First-principles data

| compound | symmetry | case | theory | result |
|---|---|---|---|---|
| tetragonal WOBr4 | #79 | (001) in-plane biaxial strain of -2.25%, no out-of-plane cell relaxation | rev-vdW-DF2 | harmonic mean of the directional hole effective masses 0.598 m_e; strain-induced change in total energy 3.324 meV atom⁻¹; ⟨σ∥⟩ (tension positive) -0.882 GPa |
| Cu2HgSnS2Se2 | P1 | - | PET-OMat-S (machine-learned potential) | Hill shear modulus 21.29 GPa; isotropic Young's modulus in the Voigt–Reuss–Hill (VRH) scheme 56.62 GPa; largest normal-mode wavenumber at the simulation cell's Brillouin-zone center 300.1 cm⁻¹; energy relative to the ordered Fmm2 structure 8.742 meV atom⁻¹; Voigt-Reuss-Hill Poisson ratio ν_VRH 0.330; longitudinal acoustic velocity (polycrystalline average) 3.775 km/s |